Cu GB diffusion, Σ5 (001) twist boundary in fcc Al by DFT (r2SCAN) (remark: this method missed its lab check; may depend on the cell's width) => migration barrier of the pair of substitutional Cu and a vacancy on Al sites (along [310]) 0.58 eV, migration barrier of the pair of substitutional Cu and a vacancy on Al sites (along [-130]) 0.58 eV, migration barrier of the Cu interstitial or interstitialcy (along [-130]) 0.65 eV